{"compound": "the gas-phase reaction GeBr4 + HF → GeFBr3 + HBr", "method": "ωB97M-V//PBE0-D3(BJ)", "remark": "not checked against measurements; the barrier from the reactants' complex may be much higher", "activation enthalpy at 298 K (one step, from separated reactants) [kJ/mol]": 117.4, "Gibbs energy of activation at 298 K and 1 bar (one step, from separated reactants) [kJ/mol]": 156, "Gibbs energy of activation at 500 K and 1 bar (one step, from separated reactants) [kJ/mol]": 182, "Gibbs energy of activation at 700 K and 1 bar (one step, from separated reactants) [kJ/mol]": 209}
{"compound": "the gas-phase ligand exchange PtCl2(CO)2 + SiH2I2 → PtClI(CO)2 + SiH2ClI", "method": "PW6B95-D3(BJ)//ωB97X-D3(BJ)", "remark": "not checked against measurements", "activation enthalpy at 298 K (from separated reactants, singlet path) [kJ/mol]": 65.8}
{"compound": "gas-phase reaction WOCl₄ + HCOOH → WO(HCOO)Cl₃ + HCl", "method": "r²SCAN-D4//ωB97X-D3(BJ)", "remark": "the same calculation in ωB97M-V missed its lab check on activation energies; the saddle lies below the separated products", "activation enthalpy at 298 K (from separated reactants, singlet path) [kJ/mol]": -9.6}
{"compound": "gas-phase oxidative addition Ir(EtCp) + CH3OH → IrH(CH3O)(EtCp)", "method": "PW6B95-D3(BJ)//ωB97X-D3(BJ)", "remark": "the same calculation in ωB97M-V missed its lab check on activation energies; strong spin-orbit coupling is left out", "activation enthalpy at 298 K (from separated reactants, singlet path) [kJ/mol]": -70.8}
{"compound": "the gas-phase reaction HfCpCl3 + SiH3OH → Hf(OSiH3)Cl3 + CpH", "system": "second reactant: a molecular model of a lone silanol, in its smallest model; surface modeled: silica", "method": "PBE0-D3(BJ)//ωB97X-D3(BJ)", "remark": "not checked against measurements", "activation enthalpy at 298 K (from separated reactants, singlet path) [kJ/mol]": 59.0}
{"compound": "homogeneous gas reaction in which SiF₄ and Si₂H₆ swap ligands to yield SiHF₃ and SiH₃SiH₂F", "method": "CCSD(T)//ωB97X-D3(BJ)", "remark": "not checked against measurements", "activation enthalpy at 298 K (from separated reactants, singlet path) [kJ/mol]": 185.5}
{"compound": "gas-phase reaction Ta(NEtMe)5 + H2S → Ta(NEtMe)4(SH) + HNEtMe", "method": "ωB97M(2)//PBE0-D3(BJ)", "remark": "not checked against measurements; the barrier from the reactants' complex may be much higher", "activation enthalpy at 298 K (one step, from separated reactants) [kJ/mol]": 21.6}
{"compound": "gas-phase reaction SnCl3(NHiPr) → SnHCl3 + HN=CMe2", "method": "PBE0-D3(BJ)", "remark": "not checked against measurements", "activation enthalpy at 298 K (one step) [kJ/mol]": 202.7, "activation entropy at 298 K and 1 bar (one step) [J/(mol K)]": -5}